Simulation summary

Calculations on Bi₂Cd₃K₂Na₂Sb₂Zn (space group Cm) with PET-OMat-S (machine-learned potential) yield a bulk modulus B_0 of 19 GPa.
Calculations on RuSi₂Ti₂ (space group P4/mbm) with PET-MAD-S 1.6 (machine-learned potential) yield a bulk modulus B_0 of 155 GPa.
Calculations on GeSi₄Sn (space group P3m1) with DFT (PBEsol) yield a bulk modulus B_0 of 75 GPa.
With EAM (force field), we obtain for Co3NiPt4 (space group I4/mmm) a bulk modulus B_0 of 230 GPa.
Calculations on Br₂Cl₂I₂Rb₂Te (space group C2/m) with r2SCAN meta-GGA yield a bulk modulus B_0 of 10 GPa.
With Stillinger-Weber (force field), we obtain for Cd₆Hg₃Se₂Te₈Zn (space group Pm) a bulk modulus B_0 of 46 GPa.
With PET-OMat-S (machine-learned potential), we obtain for Al₃Ca₃NiSi₂ (space group P6̄2m) a bulk modulus B_0 of 69 GPa.
With HSE06 hybrid DFT, we obtain for HfNiPtZn (space group F4̄3m) a bulk modulus B_0 of 173 GPa.
With DFT (PBEsol), we obtain for Mo₃Ta₂ (space group P4/mmm) a bulk modulus B_0 of 254 GPa.
Calculations on PPd₄ (space group I4₁/a) with MACE-MPA-0 (machine-learned potential) yield a bulk modulus B_0 of 144 GPa. When PPd4 (amorphous) is measured, the bulk modulus is 160 GPa.
With DFT (PBEsol), we obtain for V2MoMn (space group F-43m) a bulk modulus B_0 of 249 GPa.
Calculations on KLaO₆Zr₂ (space group C2/m) with r2SCAN meta-GGA yield a bulk modulus B_0 of 83 GPa.
With DFT (PBEsol), we obtain for Cr3Pt3Au2 (space group Cmmm) (remark: not the ground state) a bulk modulus B_0 of 171 GPa.
With PET-OMat-S (machine-learned potential), we obtain for Mg6Si2N (space group Fm-3m) a bulk modulus B_0 of 60 GPa.
Calculations on As₂MnNiSr (space group I4̄m2) with SevenNet-l3i5 (machine-learned potential) yield a bulk modulus B_0 of 50 GPa.
With DFT (PBEsol), we obtain for Al₃Ge₂Mg₃Pd (space group P6̄2m) a bulk modulus B_0 of 81 GPa.